First-principles data

CaEuF4 (space group I4_1/amd) | HSE06 | calculated bandgap energy 2.70 eV
KSbO2 (space group C2/c) | r2SCAN | calculated bandgap energy 2.27 eV
Ca3Cd4Si2 (space group Imm2) | r2SCAN | calculated bandgap energy 0.00 eV
Rb2Mn3S4 (space group Fmmm) | HSE06 | calculated bandgap energy 0.86 eV